We ran transition-state theory on optB88-vdW//r2SCAN+rVV10 on MoO2Cl2 adsorbed on a full inhibitor layer of trimethoxy(phenyl)silane (bound by SiPh(OMe)3 → SiC9H13O3* + ½ H2; 1.3 per nm²), less one molecule per cell, on clean molybdenum (110) surface (A = 1.54 nm² per cell) (remark: not checked against measurements; with estimated vibrations) and found that its Ea(molecular desorption, 400 °C) in the Arrhenius rate law is 4.82 eV, its log10(k_des/s⁻¹) for molecular desorption at 250 °C is -28.3, its log10(k_des/s⁻¹) for molecular desorption at 400 °C is -17.9 and its log10(k_des/s⁻¹) for molecular desorption at 550 °C is -11.4. When the 180° (110) domain wall of tetragonal BaTiO₃ (-1.5% in-plane biaxial strain, polar axis out of plane) is calculated with PBEsol (remark: the same calculation in r2SCAN+rVV10 missed its lab check), the 2ξ from tanh fit of the wall profile is 3.1 Å. When an F atom (in a molecule with no bond to the surface; bonded to C; F-C 1.36 Å; one of 2 alike) of intact adsorbed hexafluorobutadiene on OH-terminated amorphous SiO₂ (4.1 OH nm⁻²) (adsorption density 0.69 nm⁻²) is calculated with HSE06 ΔSCF on r2SCAN+rVV10 geometries (remark: its lab check passed, but had no case like this; one small patch, and a learned potential made the glass; the surface is metastable, as it has a lower form), the F 1s XPS binding energy referred to the vacuum level of the surface before adsorption and calibrated to a single measured peak is 693.09 eV. When the reaction Ru(acac)2(CO)2* → Ru(CH3C(O)CC(CH3)O)(acac)(CO)2* + H* on Al-terminated RuAl(100) (acac: acetylacetonate) is calculated with RPBE//rev-vdW-DF2 (remark: this method puts whole depositions too far uphill; a bond is so stretched that an adsorbate may be little more than its pieces), the reaction energy with each species adsorbed separately is -1.20 eV. When Nᵢ in cubic Al₂Lu intermetallic [Fd-3m] is calculated with r2SCAN, the relaxation volume V_rel calculated with a supercell of 192 lattice sites is 8.7 Å³, the minimum interatomic distance between the defect atom and Al is 1.88 Å and the QTAIM charge of the N defect atom is -2.24 e. We ran r2SCAN on an O atom (bonded to 3 In and 1 Zn; 3.96 Å from the defect) at interstitial H (charge +1; as a hydroxyl; nearest metals Zn at 2.3 Å, Zn at 2.3 Å, In at 2.6 Å, Ga at 2.8 Å and In at 3.0 Å) in amorphous In-Ga-Zn oxide (In:Ga:Zn = 2:1:1) (remark: not checked against measurements; a learned potential made the glass; without the cell's charged background, about 0.2 eV higher per unit of positive charge; with the core hole its sign may differ) and found that its initial-state oxygen 1s core-electron binding energy minus its mean value in the film without defects is 0.17 eV and its initial-state oxygen 1s core-electron binding energy minus that of the same atom without the defect is 0.15 eV. When the aqueous cleavage of the Ge-O bond of Ge(OH)3-OGe(OH)3 (a cluster model of GeO2) by acetic acid (3 further explicit waters, etchant at 1 mol/L, associative path) is calculated with ωB97M-V/SMD//B3LYP-D4 (remark: this method missed its lab check), the ΔGPC relative to isolated reactants (T = 25 °C) is 26.4 kJ/mol. We ran r2SCAN on an ordered alloy with Fe substituting for 1 of 8 Al atoms in AlN (aluminum nitride) [P6₃mc] (wurtzite phase, neutral Al₇FeN₈ cell with P3m1 symmetry, sheared on the (10-10) plane in the [-12-10] direction, all other stresses relaxed to zero) and found that its normal strain εn across the shear plane at γ = 21% is 2.8 %, its normal strain εn across the shear plane at γ = 22.9% is 3.2 %, its normal strain εn across the shear plane at γ = 24.5% is 3.4 %, its normal strain εn across the shear plane at γ = 26.2% is 3.7 % and its normal strain εn across the shear plane at γ = 28% is 3.9 %. We ran PBEsol on rescaled r2SCAN geometries on H trapped at a vacancy of Ti in TiAl3 [I4/mmm] (H next to 1 Ti and 3 Al) (remark: not checked against measurements; a site further from the vacancy may bind it more) and found that its interstitial H–vacancy binding energy without zero-point correction (positive = attractive) is -0.09 eV and its trapping energy of interstitial hydrogen at the vacancy (positive if trapping is favourable, including r2SCAN zero-point energy) is -0.08 eV. When an O atom (of a hydroxyl; neighbours Ga at 1.86 Å (which has 5 O), Ga at 1.95 Å (5 O); H at 0.970 Å; 0.97 Å from the defect) at interstitial H (charge +1; as a hydroxyl; nearest metals Ga at 2.3 Å, Ga at 2.3 Å, Ga at 2.8 Å, Ga at 2.8 Å and Ga at 3.2 Å) in Ga₂O₃ in the amorphous state (spectral broadening 1 eV, measured ZnO peak used as the energy calibration standard) is calculated with LAK with a full core hole on r2SCAN geometries (remark: such values missed their lab check; a learned potential made the glass), the O K-edge XANES onset energy at σ = 0.25 Mb is 534.42 eV, the centroid energy of the O K-edge absorption spectrum between 528 and 548 eV is 539.68 eV, the photon energy of the 1st of 2 absorption maxima at the oxygen K edge is 536.0 eV and the position of the 2nd of 2 oxygen K-edge absorption peaks is 538.5 eV. When rutile TiO2 with 2 Ga for Ti and 1 O vacancy in 8 formula units (lowest arrangement found, (001) film at +2% biaxial strain, space group P1, the ideal rutile cell's axes a ≤ b, single domain at 0 K and fixed strain) is calculated with r2SCAN+rVV10 with PBEsol's Born charges and ε∞ (remark: this method missed its lab check; the cell is polar, so this may be a frozen ferroelectric's response; undoped rutile TiO2 comes out much too soft), the out-of-plane εr between E = −1 and +1 MV/cm is 51.5, the out-of-plane induced polarization at 1 MV/cm (stiffer sense) is 4.43 μC/cm2 and the stored energy density U (E = 1 MV/cm, out of plane, stiffer polarity) is 2.20 J/cm³. When an In atom (neighbours O at 2.04, 2.04, 2.07, 2.25 and 2.33 Å; nearest metal In at 3.08 Å; 3.67 Å from the defect) at an O vacancy (charge +1; the missing O was bonded to 2 In and 1 Ga; nearest metals Ga at 1.3 Å, In at 1.9 Å, In at 2.7 Å, Ga at 3.3 Å and Zn at 3.6 Å) in a-InGaZnO₄ at a low density of 5.53 g/cm³ is calculated with r2SCAN (remark: not checked against measurements; a learned potential made the glass; this method's Ga and In couplings were 30 to 70% too small in two measured radicals; the isotropic part lacks core polarization; this form is never the stable one in HSE06), the isotropic hyperfine parameter a for In-115 is 148 MHz, the ¹¹⁵In HFCC (smallest-magnitude principal component) is 144 MHz, the principal value of A(¹¹⁵In) with the second-largest magnitude is 145 MHz and the principal value of A(¹¹⁵In) with the largest magnitude is 154 MHz. We ran PBEsol + Landauer transport on the fcc Cu(111) / fcc Rh(111) interface (listed from the bottom up, coherent, strained by up to 3.1%, close-packed rows parallel) (remark: the same calculation in r2SCAN missed its lab check; an idealized interface) and found that its area-specific resistance is 0.387 fΩ m², its mean electron reflection probability for incidence from the lower Cu is 14.5 %, its mean electron reflectivity seen from the upper Rh is 58.7 % and its area-normalized Landauer conductance is 0.9464 ×10¹⁵ S/m². When NH2 adsorbed on bare Ti(0001) (coverage 0.84 per nm², intact) is calculated with RPBE (remark: the slab's magnetism is unchecked; at best metastable, as a reacted form is lower in r2SCAN+rVV10), the shortest bond from adsorbate N to surface Ti is 2.17 Å. We ran r2SCAN+rVV10 on a polar Pca2_1 ZrO₂(111) slab between the (0001) faces of two ruthenium electrodes shorted together (4 cation planes thick, hcp Ru strained to fit the film, abrupt single-domain model, polarization counted from cubic fluorite, planes counted from the interface that the polarization points away from) (remark: not checked against measurements) and found that its cation ⟨q_Bader⟩ in cation layer 1 is 2.58 e, its cation ⟨q_Bader⟩ in cation layer 2 is 2.68 e, its cation ⟨q_Bader⟩ in cation layer 3 is 2.68 e and its cation ⟨q_Bader⟩ in cation layer 4 is 2.52 e. We ran LDA on Pca2₁ Hf₀.₅Zr₀.₅O₂ with 3.12% Ti on the cation sites (σ = 0, Zr₁₆Hf₁₅TiO₆₄ SQS (one configuration), monodomain, direction 1 = longest axis, direction 3 = +P defined from the fluorite structure) (remark: not checked against measurements) and found that its piezoelectric strain coefficient d33 is -2.9 pm/V, its piezoelectric strain coefficient d31 is -1.6 pm/V, its piezoelectric strain coefficient d32 is -2.4 pm/V, its piezoelectric strain coefficient d15 is -2.4 pm/V, its piezoelectric strain coefficient d24 is 8.6 pm/V and its thin-film piezoelectric coefficient d33,f along c, substrate-clamped is -4.31 pm/V. We ran B3LYP-D4/C-PCM on the intermediate in the aqueous cleavage of the Si-O bond of Si(OH)3-OB(OH)2 (a cluster model of borosilicate glass) by acid hydrolysis with H3O⁺ (3 further explicit waters, etchant at 1 mol/L, associative path; at this point: adduct) and found that its d(Si–O) for the bond to the leaving group is 2.018 Å. We ran r2SCAN on HSE06 geometries on Si on N's site next to interstitial H in β-Si3N4 [P63/m] (charge +1, spin 1/2, on the N site with 3 Si at a mean 1.74 Å, about Cs symmetry, nucleus: Si with 4 N at 1.70 to 1.83 Å, 4.62 Å from the atom with the most spin) (remark: this charge is never the stable one) and found that its N↑ − N↓ in the atom's Voronoi cell is 0.008 electrons. We ran scalar-relativistic r2SCAN on a single gas-phase pair of neutral Ca atoms (ΔE = E_pair − ΣE_atom, lowest electronic state identified) (remark: not checked against measurements) and found that its interaction energy at a separation of 0.5 Å is 882.8 eV, its interaction energy at a separation of 0.6 Å is 534.8 eV, its interaction energy at a separation of 0.7 Å is 335.6 eV, its interaction energy at a separation of 0.8 Å is 207.7 eV, its interaction energy at a separation of 0.9 Å is 132.2 eV and its interaction energy at a separation of 1 Å is 90.63 eV. When gaseous (SiF3)2O⁻ (doublet, anion of: hexafluorodisiloxane) is calculated with ωB97X-D3(BJ) (remark: the ion is at best metastable), the shortest Si–F bond length is 1.594 Å, the max. Si-F bond distance is 1.675 Å, the shortest Si–O bond length is 1.573 Å and the max. Si-O bond distance is 1.794 Å. We ran RPBE//rev-vdW-DF2 on the reaction Ta(CH3O)2* + H* → Ta(CH3O)* + CH3OH* on N-terminated ε-TaN(10-11) (remark: the saddle is only one stage's, and another may be higher; DFT didn't follow the whole path) and found that its activation barrier from reactants adsorbed at infinite separation is 2.37 eV. When Y,Ta-codoped polar orthorhombic ZrO₂ (Pca2₁) with 6.25% Y and 6.25% Ta on the cation sites (in-plane lattice fixed to the polar phase's (001) plane at 0% biaxial strain, most stable orientation of this phase, one Zr₂₈Y₂Ta₂O₆₄ special quasirandom structure) is calculated with LDA (remark: not checked against measurements), the energy above the polar Pca2_1 film is 0.0 meV per formula unit. We ran PBEsol on HSE06 geometries on Ga on Si's site next to a vacancy of Si in diamond cubic Si [Fd-3m] (charge 0, spin 1/2, about Cs symmetry, nucleus: Si with 3 Si at 2.37 to 2.44 Å, 3.73 Å from the atom with the most spin, mean of 2 alike) and found that its N↑ − N↓ in the atom's Voronoi cell is 0.051 electrons. We ran HSE06 on r2SCAN geometries on the inversion boundary (IDB* model) with (10-10) boundary plane in hexagonal SiC [P6₃mc] (image separation of 30 Å) (remark: not checked against measurements) and found that its theoretical energy gap Eg of the pristine crystal (no fault) is 3.160 eV. When the C (diamond cubic) Σ17[001](410) STGB is calculated with r2SCAN (remark: from thin grains and few k-points, so it can be tenths of an eV off), the theoretical Eg is 3.91 eV. We ran r2SCAN on an O atom (bonded to 1 In, 1 Ga and 1 Zn; to 2 In, 1 Ga and 1 Zn without the defect; 2.15 Å from the defect) at an O vacancy (charge +2; the missing O was bonded to 2 In, 1 Ga and 1 Zn; nearest metals Zn at 2.1 Å, In at 2.5 Å, In at 2.5 Å, Ga at 2.7 Å and In at 3.5 Å) in amorphous In-Ga-Zn-O (In:Ga:Zn = 3:1:1) (remark: not checked against measurements; a learned potential made the glass; includes a lasting rearrangement of the glass; without the cell's charged background, about 0.2 eV higher per unit of positive charge; with the core hole its sign may differ) and found that its initial-state oxygen 1s core-electron binding energy minus its mean value in the film without defects is -0.01 eV and its initial-state oxygen 1s core-electron binding energy minus that of the same atom without the defect is 0.21 eV. When wurtzite GaN with 8.33% Zn and 8.33% Sn on the cation sublattice (cell and ions relaxed to zero stress, single Ga₄₀Zn₄Sn₄N₄₈ SQS cell) is calculated with r2SCAN+rVV10, the effective number of nearest neighbors of N is 4.0 and the mean bond distance of N to its bonded neighbours is 1.961 Å. We ran BEEF-vdW on rescaled rev-vdW-DF2 geometries on a single I-for-Si substitution in the terminating Si plane of PtSi(011) (c > a > b cell setting, I does not stay on the site when relaxed) (remark: the same calculation in rev-vdW-DF2 missed its lab check on pure metals; metastable, as the impurity lies lower away from the site) and found that its formation energy of substitutional I on the Si site relative to HI(g) − 1/2 H₂(g) and Si(s) is -0.85 eV and its ΔE_seg (this site minus the equivalent site at 5.1 Å depth) is -4.48 eV. When interstitial germanium (Geᵢ) diffusion in corundum (Al₂O₃) (path: the lowest for long-range travel within one plane, charge 0) is calculated with r2SCAN (remark: a rival form or path lies close; not checked against measurements), the Em(ΔV/V0 = -1.5%, hydrostatic strain) is 2.164 eV, the Em(ΔV/V0 = +1.5%, hydrostatic strain) is 1.888 eV, the diffusion barrier at -2% equibiaxial strain in the (001) plane is 2.260 eV, the diffusion barrier at +2% equibiaxial strain in the (001) plane is 1.597 eV, the migration energy at -1% strain under uniaxial stress along [100], most favorable orientation is 1.940 eV and the migration energy at +1% strain under uniaxial stress along [100], most favorable orientation is 1.842 eV. We ran B3LYP-D4/C-PCM with no outer waters on aqueous C10H15N2O8⁻ (singlet, protonated at amine N ×2 and carboxyl O; ligand, in any protonation state: ethylenediaminetetraacetate) and found that its highest ν_harm is 3685 1/cm. We ran ωB97M-V/SMD//B3LYP-D4 on the second intermediate in the aqueous cleavage of the Si-O bond of Si(OH)2-O in the ring Si(OH)2O(SiH2O)3 (a cluster model of SiO2) by water (3 further explicit waters, in pure water, associative path; at this point: adduct) and found that its Wiberg bond index of the Si–O bond to the leaving group is 0.61, its IAO charge on the central Si atom is 1.87 e and its IAO partial charge of the leaving oxygen atom is -1.01 e. When Mn at the Ru/TiN coincidence phase boundary, (0001) plane of Ru against the N-terminated (111) plane of TiN (1.01 nm² of interface per solute atom, surface cell ratio 16:13, relative rotation 13.9°, residual TiN strain 0.3% / 0.3%) is calculated with PBEsol (remark: not checked against measurements; an idealized interface, with no sites tried inside the TiN), the energy change on moving the solute from a substitutional site in bulk Ru to the most stable segregation site is -0.67 eV.